Computed values

SiO2(101) (α-cristobalite, 4.9 Si-H/nm²), reaction Si-H* + MoOCl4 → Si-Cl* + MoHOCl3, at a gas pressure of 10 Pa, in a 1.63 nm² simulation cell | transition-state theory on HSE06-D3(BJ)//r2SCAN+rVV10 (remark: r2SCAN+rVV10 missed its lab check on sticking probabilities) | Arrhenius activation energy of the reaction from the adsorbed state (250 °C) 1.11 eV | log10 of the rate constant of the reaction from the adsorbed state in s⁻¹ (250 °C) 1.5 | log10 of the reverse rate constant in s⁻¹ (250 °C) -1.8 | log10 of the reaction probability per collision (250 °C) -9.7
bare Cu(111), reaction HfCl4 → HfCl3* + Cl* at a full inhibitor layer of ethanol (bound by EtOH → C2H5O* + ½ H2; 4.7 per nm²), 1.48 nm² cell, gas at 10 Pa | transition-state theory on optB88-vdW//r2SCAN+rVV10 (remark: not checked against measurements; from a constrained structure, not a true saddle; includes a rearrangement of the surface; the inhibitors move aside, over an unknown barrier; the top may be a constrained point on the way into the layer; with estimated vibrations) | Arrhenius activation energy of the reaction from the adsorbed state (250 °C) 0.51 eV | log10 of the rate constant of the reaction from the adsorbed state in s⁻¹ (250 °C) 9.1 | log10 of the reverse rate constant in s⁻¹ (250 °C) -11.4 | log10 of the reaction probability per collision (250 °C) -3.9
H-capped silicon (100)-(2×1) surface, one H on each atom of the dimers, reaction Si-H* + Ru(cymene)(chd) → Si-Ru(cymene)(chd·H)* (Ru(cymene)(chd) = (1,3-cyclohexadiene)(p-cymene)ruthenium), at a gas pressure of 10 Pa, in a 1.18 nm² simulation cell | transition-state theory on rev-vdW-DF2//r2SCAN+rVV10 (remark: this method missed its lab check on sticking probabilities; a lower path may exist; crowded by its periodic images; the saddle covers only part of the step; with estimated vibrations) | Arrhenius activation energy of the reaction from the adsorbed state (250 °C) 1.42 eV | log10 of the rate constant of the reaction from the adsorbed state in s⁻¹ (250 °C) -0.3 | log10 of the forward rate per site in s⁻¹, ignoring the reverse reaction (250 °C) -8.3
amorphous Si3N4 with 4.3 NH2 and 4.3 NH per 100 Å² of surface, reaction N-H* + Ru(EtCp)2 → N-Ru(EtCp)* + EtCpH (Ru(EtCp)2 = bis(ethylcyclopentadienyl)ruthenium) at a full inhibitor layer of butanal (bound by butanal → C4H8O*; 0.9 per nm²), at a gas pressure of 10 Pa, in a 1.16 nm² simulation cell | transition-state theory on optB88-vdW//r2SCAN+rVV10 (remark: not checked against measurements; its edge-sharing tetrahedra may be unusually reactive; one patch of a glass that a learned potential made; the slab has a lower form; with estimated vibrations) | Arrhenius activation energy of the reaction from the adsorbed state (250 °C) 2.26 eV | log10 of the rate constant of the reaction from the adsorbed state in s⁻¹ (250 °C) -8.9 | log10 of the reverse rate constant in s⁻¹ (250 °C) 5.5 | Arrhenius activation energy of desorption of the gaseous product (250 °C) 1.19 eV | log10 of the rate constant of desorption of the gaseous product in s⁻¹ (250 °C) 7.0 | log10 of the reaction probability per collision (250 °C) -15.8
wurtzite CoO(0001) with 5.7 bridging OH per nm² (a model of native cobalt oxide), reaction OH* + Hacac → acac* + H2O (Hacac = acetylacetone (enol)), at a gas pressure of 10 Pa, in a 1.40 nm² simulation cell | transition-state theory on rev-vdW-DF2//r2SCAN+rVV10 (remark: this method missed its lab check on sticking probabilities; this method nearly closes the oxide's gap) | Arrhenius activation energy of the reaction from the adsorbed state (250 °C) 0.17 eV | log10 of the rate constant of the reaction from the adsorbed state in s⁻¹ (250 °C) 11.0 | log10 of the reverse rate constant in s⁻¹ (250 °C) 5.3 | log10 of the reaction probability per collision (250 °C) -2.0
bare Ru(0001), reaction Ru(EtCp)2 → C14H17Ru* + H* (by C-H scission; Ru(EtCp)2 = bis(ethylcyclopentadienyl)ruthenium) at a full inhibitor layer of pentanenitrile (bound by BuCN → C5H8N* + ½ H2; 2.5 per nm²), less one molecule per cell,, 1.57 nm² cell, gas at 10 Pa | transition-state theory on rev-vdW-DF2//r2SCAN+rVV10 (remark: not checked against measurements; with estimated vibrations) | Arrhenius activation energy of the reaction from the adsorbed state (250 °C) 0.91 eV | log10 of the rate constant of the reaction from the adsorbed state in s⁻¹ (250 °C) 4.3 | log10 of the reverse rate constant in s⁻¹ (250 °C) 5.6 | log10 of the reaction probability per collision (250 °C) -4.4
amorphous Al2O3 surface bearing 7.2 OH groups per nm², reaction [C6H5N]H* + Hf(NMe2)4 → [C6H5N]Hf(NMe2)3* + HNMe2 (Hf(NMe2)4 = tetrakis(dimethylamido)hafnium) at a full inhibitor layer of aniline (bound by aniline + OH* → C6H6N* + H2O; 4.5 per nm²), less one molecule per cell,, at a gas pressure of 10 Pa, in a 1.11 nm² simulation cell | transition-state theory on HSE06-D3(BJ)//r2SCAN+rVV10 (remark: not checked against measurements; one patch of a glass that a learned potential made; the slab has a lower form; with estimated vibrations) | Arrhenius activation energy of the reaction from the adsorbed state (250 °C) 1.99 eV | log10 of the rate constant of the reaction from the adsorbed state in s⁻¹ (250 °C) -10.2 | log10 of the reverse rate constant in s⁻¹ (250 °C) 8.9 | log10 of the reaction probability per collision (250 °C) -22.3
(110)-oriented W with a (2×1) superstructure of O in threefold hollows (one O per two surface W atoms), reaction aniline → NHPh* + H* (by N-H scission, on the surface's metal atoms), at a gas pressure of 10 Pa, in a 1.13 nm² simulation cell | transition-state theory on r2SCAN+rVV10 (remark: this method missed its lab check on sticking probabilities; with estimated vibrations) | Arrhenius activation energy of the reaction from the adsorbed state (250 °C) 0.93 eV | log10 of the prefactor of the reaction from the adsorbed state in s⁻¹ (250 °C) 12.8 | log10 of the rate constant of the reaction from the adsorbed state in s⁻¹ (250 °C) 3.8 | log10 of the reverse rate constant in s⁻¹ (250 °C) -2.4 | log10 of the reaction probability per collision (250 °C) -2.4
monoclinic ZrO2(-111), hydroxylated (4.5 bridging OH per nm²), reaction O-H* + Hf(NMe2)4 → O-Hf(NMe2)3* + HNMe2 (Hf(NMe2)4 = tetrakis(dimethylamido)hafnium) at a full inhibitor layer of (dimethylamino)trimethylsilane (bound by SiMe3(NMe2) + H* → SiC3H9* + C2H7N; 3.0 per nm²), at a gas pressure of 10 Pa, in a 1.33 nm² simulation cell | transition-state theory on ωB97M-V//r2SCAN+rVV10 (remark: not checked against measurements; from a constrained structure, not a true saddle; with estimated vibrations) | Arrhenius activation energy of the reaction from the adsorbed state (250 °C) 3.78 eV | log10 of the rate constant of the reaction from the adsorbed state in s⁻¹ (250 °C) -29.3 | log10 of the reaction probability per collision (250 °C) -42.0
amorphous HfO2 surface bearing 6.7 OH groups per nm², reaction O-H* + Ru(EtCp)(dmpd) → O-Ru(EtCp)* + Hdmpd (Ru(EtCp)(dmpd) = (2,4-dimethylpentadienyl)(ethylcyclopentadienyl)ruthenium), at a gas pressure of 10 Pa, in a 1.19 nm² simulation cell | transition-state theory on optB88-vdW//r2SCAN+rVV10 (remark: r2SCAN+rVV10 missed its lab check on sticking probabilities; one patch of a glass that a learned potential made) | Arrhenius activation energy of the reaction from the adsorbed state (250 °C) 1.19 eV | log10 of the rate constant of the reaction from the adsorbed state in s⁻¹ (250 °C) 0.5 | log10 of the reverse rate constant in s⁻¹ (250 °C) 7.3 | log10 of the reaction probability per collision (250 °C) -4.3
clean (100) surface of TiN, reaction [C4H12NSi]* + Zr(NMe2)4 → NMe2* + [C4H12NSi]Zr(NMe2)3* (Zr(NMe2)4 = tetrakis(dimethylamido)zirconium) at a full inhibitor layer of bis(dimethylamino)dimethylsilane (bound by SiMe2(NMe2)2 → SiC4H12N* + C2H6N*; 1.1 per nm²), at a gas pressure of 10 Pa, in a 1.78 nm² simulation cell | transition-state theory on r2SCAN+rVV10 (remark: not checked against measurements; a higher saddle may lie on the way; from a constrained structure, not a true saddle; with estimated vibrations) | Arrhenius activation energy of the reaction from the adsorbed state (250 °C) 2.73 eV | log10 of the prefactor of the reaction from the adsorbed state in s⁻¹ (250 °C) 7.4 | log10 of the rate constant of the reaction from the adsorbed state in s⁻¹ (250 °C) -18.8 | log10 of the forward rate per site in s⁻¹, ignoring the reverse reaction (250 °C) -26.4
fully OH-covered 4H-SiC(0001) with one OH on each top Si site, reaction O-H* + SiMe3(NMe2) → O-SiMe3* + HNMe2 (SiMe3(NMe2) = (dimethylamino)trimethylsilane), at a gas pressure of 10 Pa, in a 0.98 nm² simulation cell | transition-state theory on optB88-vdW//r2SCAN+rVV10 (remark: r2SCAN+rVV10 missed its lab check on sticking probabilities; a higher saddle may lie on the way; on the hexagonally stacked one of this polytype's two terraces) | Arrhenius activation energy of the reaction from the adsorbed state (250 °C) 1.72 eV | log10 of the rate constant of the reaction from the adsorbed state in s⁻¹ (250 °C) -8.0 | log10 of the reverse rate constant in s⁻¹ (250 °C) -8.5 | log10 of the reaction probability per collision (250 °C) -19.4
bare Pt(111) slab, reaction HfCpCl3 → HfCl3* + C5H5* (HfCpCl3 = trichloro(cyclopentadienyl)hafnium), at a gas pressure of 10 Pa, in a 1.07 nm² simulation cell | transition-state theory on r2SCAN+rVV10 (remark: this method missed its lab check on sticking probabilities; a lower path may exist; its electronic state is in doubt; the saddle covers only part of the step; with estimated vibrations) | Arrhenius activation energy of the reaction from the adsorbed state (250 °C) 0.65 eV | log10 of the prefactor of the reaction from the adsorbed state in s⁻¹ (250 °C) 12.7 | log10 of the rate constant of the reaction from the adsorbed state in s⁻¹ (250 °C) 6.4 | log10 of the reverse rate constant in s⁻¹ (250 °C) -9.2 | log10 of the reaction probability per collision (250 °C) 0.0
bare Mo(110), reaction Mo(cht)(CO)3 → Mo(cht)(CO)2* + CO* (Mo(cht)(CO)3 = tricarbonyl(cycloheptatriene)molybdenum) at a full inhibitor layer of butanethiol (bound by BuSH → C4H9S* + ½ H2; 5.9 per nm²), less one molecule per cell,, 1.54 nm² cell, gas at 10 Pa | transition-state theory on rev-vdW-DF2//r2SCAN+rVV10 (remark: not checked against measurements; a higher saddle may lie on the way; from a constrained structure, not a true saddle; other bonds change too; the inhibitors move aside, over an unknown barrier; the top may be a constrained point on the way into the layer; with estimated vibrations) | Arrhenius activation energy of the reaction from the adsorbed state (250 °C) 2.43 eV | log10 of the rate constant of the reaction from the adsorbed state in s⁻¹ (250 °C) -13.1 | log10 of the reaction probability per collision (250 °C) -26.2
amorphous TiO2 surface bearing 4.1 OH groups per nm², reaction O-H* + butanal → O-(butanal·H)*, at a gas pressure of 10 Pa, in a 1.46 nm² simulation cell | transition-state theory on ωB97M-V//r2SCAN+rVV10 (remark: r2SCAN+rVV10 missed its lab check on sticking probabilities; one patch of a glass that a learned potential made) | Arrhenius activation energy of the reaction from the adsorbed state (250 °C) 0.73 eV | log10 of the rate constant of the reaction from the adsorbed state in s⁻¹ (250 °C) 4.9 | log10 of the reverse rate constant in s⁻¹ (250 °C) 8.8 | log10 of the forward rate per site in s⁻¹, ignoring the reverse reaction (250 °C) 2.3
amorphous Ta2O5 surface bearing 4.7 OH groups per nm², reaction O-H* + Ru(EtCp)2 → O-Ru(EtCp)* + EtCpH (Ru(EtCp)2 = bis(ethylcyclopentadienyl)ruthenium) at a full inhibitor layer of butanethiol (bound by BuSH + OH* → C4H9S* + H2O; 3.1 per nm²), at a gas pressure of 10 Pa, in a 1.27 nm² simulation cell | transition-state theory on HSE06-D3(BJ)//r2SCAN+rVV10 (remark: not checked against measurements; from a constrained structure, not a true saddle; one patch of a glass that a learned potential made; the slab has a lower form; with estimated vibrations) | Arrhenius activation energy of the reaction from the adsorbed state (250 °C) 1.57 eV | log10 of the rate constant of the reaction from the adsorbed state in s⁻¹ (250 °C) -3.1 | log10 of the reaction probability per collision (250 °C) -15.2
bare TiSi2 (C54) (001), reaction pyridine → C5H4N* + H* (by C-H scission), at a gas pressure of 10 Pa, in a 1.57 nm² simulation cell | transition-state theory on optB88-vdW//r2SCAN+rVV10 (remark: r2SCAN+rVV10 missed its lab check on sticking probabilities; other bonds change too; the slab has a lower form) | Arrhenius activation energy of the reaction from the adsorbed state (250 °C) 0.44 eV | log10 of the rate constant of the reaction from the adsorbed state in s⁻¹ (250 °C) 9.1 | log10 of the reverse rate constant in s⁻¹ (250 °C) 7.2 | log10 of the reaction probability per collision (250 °C) 0.0